{"compound": "Cl substituting for Si at the coincidence interface of tetragonal WSi2(110) with Si-terminated 3C-SiC(111)", "system": "most stable site, one solute atom per 0.71 nm², matched at 4:9 surface cells, rotated by 0.2°, SiC strained by -1.7% and -2.5%", "method": "r²SCAN", "remark": "an idealized interface, with no sites tried inside the SiC", "closest Cl-Si separation at the solute atom [angstrom]": 2.21, "closest Cl-W separation at the solute atom [angstrom]": 2.65, "Bader charge of solute Cl [e]": -0.79, "μ_Hirshfeld(Cl solute) [Bohr magnetons]": 0.00, "Voronoi volume of the Cl solute [Å^3]": 16.4}
{"compound": "Cl at the coincidence interface of Cu(111) with Si-terminated 3C-SiC(111)", "system": "most stable site, one solute atom per 0.72 nm², matched at 13:9 surface cells, rotated by 13.9°, SiC strained by -1.4% and -1.4%", "method": "r²SCAN", "remark": "an idealized interface, with no sites tried inside the SiC", "closest Cl-Si separation at the solute atom [angstrom]": 2.16, "closest Cl-Cu separation at the solute atom [angstrom]": 2.63, "Bader charge of solute Cl [e]": -0.78, "μ_Hirshfeld(Cl solute) [Bohr magnetons]": 0.00, "Voronoi volume of the Cl solute [Å^3]": 14.3}